{"compound": "rhombohedral Cs3 K3 S1 Se3 Te2", "space_group": "R3", "method": "HSE06", "theoretical band gap [eV]": 1.74}
{"compound": "tetragonal Ni1 Rh8", "space_group": "I4/mmm", "method": "r2SCAN", "theoretical band gap [eV]": 0.00}
{"compound": "Ta3Mo2Rh", "system": "(010) film, about 13 Å thick ({110} on the underlying cubic axes), with W for the outermost Mo", "method": "PBEsol", "theoretical band gap [eV]": 0.00}
{"compound": "monoclinic Hg1 Mg2 Se3 (010) surface", "space_group": "Cc", "system": "thickness t = 6.4 Å", "method": "HSE06", "theoretical band gap [eV]": 2.81}
{"compound": "Ga3 Rh1 Y2", "system": "thin (10-10)-oriented layer, slab thickness of about 14 Å, indexed in the ordered cell, Ga atoms nearest the surface replaced with In", "method": "PBEsol", "theoretical band gap [eV]": 0.00}
{"compound": "LiAlO2", "space_group": "I41/amd", "system": "(110) surface, 5.5 Å film", "method": "HSE06", "theoretical band gap [eV]": 5.39}
{"compound": "monoclinic Ir2 La5 Zn5 (100) surface", "space_group": "C2/m", "system": "thickness t = 11.5 Å", "method": "HSE06", "theoretical band gap [eV]": 0.00}
{"compound": "tetragonal Cs1 Na1 Po1 (100) surface", "space_group": "P4/nmm", "system": "thickness t = 5.4 Å", "method": "HSE06", "theoretical band gap [eV]": 2.03}
{"compound": "tetragonal In1 Te1 Zr1 (100) surface", "space_group": "I4/mmm", "system": "thickness t = 6.0 Å", "method": "HSE06", "theoretical band gap [eV]": 0.00}
{"compound": "tetragonal Ag1 Ca1 Cu1 Si2 (100) surface", "space_group": "I-4m2", "system": "thickness t = 8.2 Å", "method": "r2SCAN+rVV10+SOC", "theoretical band gap [eV]": 0.00}
{"compound": "diyttrium carbide electride (11-20) surface", "space_group": "R-3m", "system": "thickness t = 10.7 Å", "method": "HSE06", "theoretical band gap [eV]": 0.00, "measured": "bulk Y2C (R-3m): band gap 0 eV (metallic, no gap)"}
{"compound": "monoclinic Al3 B1 Ga1 P5", "space_group": "Cm", "method": "HSE06", "theoretical band gap [eV]": 1.77}